Simulation summary

At the DFT-PBEsol level, V_O⁰ in monoclinic La4Sn2O [P2_1/m] (supercell of 28 atoms) shows a density of states within about 0.4 eV of the Fermi level of 0.897 states/eV per atom.